DFT results

r2SCAN molecular dynamics gives one impact of a neutral 15 eV Ar atom on fluorinated monoclinic HfO2(-111), with 18.3 F per nm² (incident along the normal, aimed at a point 0.1 Å from the highest Hf atom, on a line that passes 0.54 Å from F 1.8 Å above the top and 0.10 Å from Hf at the top, slab at 0 K, depths below the host's highest atom, negative above it) (remark: the total energy wasn't well conserved; one trajectory, not a mean) a kinetic energy of the impinging particle at a simulation time of 1.3 fs of 15.01 eV, a kinetic energy of the impinging particle at a simulation time of 8.9 fs of 14.87 eV, a kinetic energy of the impinging particle at a simulation time of 16.7 fs of 13.20 eV, a kinetic energy of the impinging particle at a simulation time of 23.8 fs of 7.54 eV, a kinetic energy of the impinging particle at a simulation time of 28 fs of 4.44 eV and a kinetic energy of the impinging particle at a simulation time of 44.1 fs of 2.80 eV.
r2SCAN molecular dynamics predicts that one impact of a neutral 15 eV Ar atom on restructured a-Si3N4 with NH2 and NH (incident along the normal, aimed at a point 0.1 Å from the highest Si atom, on a line that passes 0.60 Å from H 0.7 Å above the top and 0.66 Å from N at the top, slab at 0 K, depths below the host's highest atom, negative above it) (remark: the total energy wasn't well conserved; one trajectory, not a mean; a learned potential made the glass) has a kinetic energy of the impinging particle at a simulation time of 51.3 fs of 2.78 eV, a kinetic energy of the impinging particle at a simulation time of 76 fs of 0.40 eV, a kinetic energy of the impinging particle at a simulation time of 111.7 fs of 1.13 eV, a kinetic energy of the impinging particle at a simulation time of 134.9 fs of 2.00 eV, a kinetic energy of the impinging particle at a simulation time of 170.3 fs of 3.01 eV and a kinetic energy of the impinging particle at a simulation time of 186.9 fs of 3.02 eV.